Simulation summary

| crystal | symmetry | experimental value | functional | electron-phonon resistivity at 300 K [micro-ohm cm] |
|---|---|---|---|---|
| Cu | Fm-3m | resistivity = 1.72 μΩ cm (fcc, 293 K) | PBEsol | 1.6 |